Within PBE, Ni2RuPtSi4 [Pm, no. 6] (+1.6% biaxial strain in the (001) plane) is found to have a longest Ni bond length in the first coordination shell of 2.854 Å and a relative change in the (001) interplanar spacing of -1.369 %.